Task: estimate the DFT-PBEsol result for neutral antisite vanadium on the Ag sublattice in V2FeAg2RbO8 in P-3, #147 (42-atom supercell) (remark: not the ground state; doubtful: the moment doesn't fit the electron count, so bands are partly filled on this k-mesh).
Answer: net spin magnetization integrated over the cell 14.37 μ_B and max. atomic spin moment ms 3.471 μ_B

Q: What does DFT-PBEsol give for the (10-10) facet of ordered CaCu2Si0.5Ge0.5 in P-3m1, #164 (film thickness 10.6 Å)?
A: The E_vac − EF is 3.3 eV.